## CH3 adsorbed on the Rh (111) facet
rev-vdW-DF2 results
shortest C–Rh bond length between adsorbate and surface: 2.25 Å
internal C-H bond length of the adsorbate: 1.12 Å